First-principles data

Within GGA-PBEsol, As2 Hg2 Sr1 (P$\bar{3}$m1, No. 164) is found to have a density of states N(E) averaged over approximately E$_{F}$ ± 0.2 eV of 0.076 states/eV per atom. Sn2 V1 (Fddd, No. 70) (+0.8% uniaxial strain along [010]) was studied in GGA-PBEsol, where its density of states N(E) averaged over approximately E$_{F}$ ± 0.4 eV equals 0.694 states/eV per atom, its energy relative to the unstrained structure equals 0.601 meV per atom and its uniaxial stress (tension positive) equals 1.174 GPa. vacancy-ordered double perovskite cesium tin(IV) chloride (-2% biaxial strain in the (001) plane) was studied in GGA-PBEsol, where its lowest zone-centre optic mode frequency (negative when imaginary) equals 50.56 1/cm. GeSi5N8 (I-4) was studied in DFT-LDA, where its lowest zone-centre optic mode frequency (negative when imaginary) equals 222.4 1/cm.